Simulation summary

PBEsol gives N substituting for O (next to 4 Zn) in MgZn7O8 (I-42m) (1 in 16) (remark: doubtful) a total magnetic moment per cell of 0.333 μ_B and a maximum local spin moment of 0.137 μ_B.
rev-vdW-DF2 predicts that a Si-for-Ga substitution (next to 1 In and 3 Se) in trigonal In$_{4}$Ga$_{2}$TeSe$_{5}$ (P3m1, #156) (1 in every 6 substituted) (remark: doubtful) has a total magnetic moment per cell of 0.500 μ_B and a maximum local spin moment of 0.054 μ_B.
r2SCAN gives a Br-for-O substitution (site 1 of 3) in monoclinic SiO$_{2}$ (silicon dioxide) (C2/c, #15) (8.33% Br-doped) a total magnetic moment per cell of 1 μ_B and a maximum local spin moment of 0.145 μ_B.
r2SCAN predicts that an As-for-Te substitution (4-fold site) in monoclinic CsAlTe$_{2}$ (C2, #5) (1 in every 16 substituted) has a total magnetic moment per cell of 1.002 μ_B and a maximum local spin moment of 0.342 μ_B.
r2SCAN gives a neutral H interstitial in Zr6CI12 (R-3) (38-atom cell) a total magnetic moment per cell of 1 μ_B and a maximum local spin moment of 0.098 μ_B.
r2SCAN gives Sn substituting for Fe in ε-FeSi (P213) (3.12% Sn) (remark: doubtful: the moment doesn't fit the electron count, so bands are partly filled on this k-mesh) a total magnetic moment per cell of 26.75 μ_B and a maximum local spin moment of 1.316 μ_B.
AM05 predicts that a neutral vacant Sb site in rhombohedral NaBa$_{3}$SbO$_{6}$ (R$\bar{3}$c, #167) (44-atom host supercell) has a total magnetic moment per cell of 5 μ_B and a maximum local spin moment of 0.575 μ_B.
vdW-DF-cx gives Bi substituting for W in SrWO4 (C2/c) (1 in 4) a total magnetic moment per cell of 1 μ_B and a maximum local spin moment of 0.237 μ_B.
PBEsol gives an Y-for-Zr substitution in tetragonal BaZrO$_{3}$ (BZO) (I4/mcm, #140) (1 in every 8 substituted) (remark: doubtful: the moment doesn't fit the electron count, so bands are partly filled on this k-mesh) a total magnetic moment per cell of 0.883 μ_B and a maximum local spin moment of 0.070 μ_B.
TASK predicts that a C-for-O substitution in tetragonal CdIn$_{2}$O$_{4}$ (cadmium indium oxide) (I4$_{1}$/amd, #141) (1 in every 16 substituted) has a total magnetic moment per cell of 2 μ_B and a maximum local spin moment of 0.802 μ_B.
BEEF-vdW gives Au substituting for Zn in Ba2ZnO3 (C2/c) (1 in 4) a total magnetic moment per cell of 1 μ_B and a maximum local spin moment of 0.287 μ_B.
HSE06 gives an Ag-for-Cu substitution in tetragonal Mg$_{4}$CuO$_{5}$ (I4/mmm, #139) (1 in every 5 substituted) a total magnetic moment per cell of 5 μ_B and a maximum local spin moment of 0.788 μ_B.